Computed values

formula; space group; case; functional; result; measured
B19 WIr; Pmma; -; r²SCAN; "rms Fermi velocity 6.46 10⁵ m/s; ω_p,a 6.46 eV; plasma frequency ω_p along b 7.01 eV; plasma frequency ω_p along c 6.26 eV"; -
KBaYMoO6; F-43m; -; r²SCAN; "ρ_calc 5.26 g/cm3; energy above the lowest-energy combination of other phases 28 meV/atom; atomization energy per atom 5.84 eV/atom"; -
Ag3In8Ga; Pm-3m; -; r²SCAN; "average interband ε_2 from 800 to 2500 nm 58.5; average 700–1350 nm optical absorption per particle volume for a small spherical nanoparticle in water 2.0 μm² per μm³; average 400–700 nm optical absorption per particle volume for a small spherical nanoparticle in water 8.0 μm² per μm³"; -
HfTi4W3; R-3m; -; r²SCAN; average volume per atom 17.0 Å³/atom; -
Mn4GaS5; I4/m; -; r²SCAN; bulk modulus B 80 GPa; -
aluminum tantalate (AlTaO4); P2/c; -; MPB, on r²SCAN with the gap of HSE06; shortest wavelength with anomalous dispersion in a waveguide 559 nm; -
zirconium nitride (ZrN); P63/mmc; -; PBEsol; "ρ_calc 7.41 g/cm3; energy above the lowest-energy combination of other phases 50 meV/atom; DOS at the Fermi level 0.26 per eV per atom"; ZrN (cubic, Fm-3m): density = 7.32 g/cm³ (293 K)
barium hexafluorohafnate (BaHfF6); R-3; (11-20) face; r²SCAN; surface energy γ 0.27 J/m2; -
NaAgTa2O6; R3; -; r²SCAN; net magnetic moment μ 0.00 Bohr magnetons per atom; -
LiCuAsP3; P21; temperature: 300; Boltzmann equation in r²SCAN+rVV10; "r2SCAN BTE lattice thermal conductivity at 300 K, averaged over x, y and z 4.22 W/(m K); lattice thermal conductivity along the least conductive direction at 300 K (BTE, r2SCAN) 2.87 W/(m K); lattice thermal conductivity anisotropy ratio κ_max/κ_min at 300 K (BTE, r2SCAN) 1.81; average phonon broadening relative to mode frequency at 300 K from the BTE with the r2SCAN functional 1.49 %; ratio of coherence conductivity κ_c to total lattice thermal conductivity κ_L at 300 K (BTE with the r2SCAN functional) 2.57 %"; -
Li2MgGe3; Cmcm; (110) surface; r²SCAN+rVV10; surface energy γ 0.71 J/m2; -
Sn5GeSi2; I-4; -; r²SCAN; net magnetic moment μ 0.00 Bohr magnetons per atom; -